{"compound": "Cd4SSe2Te", "space_group": "R3m", "method": "MS0", "calculated energy gap between occupied and unoccupied states [eV]": 0.174}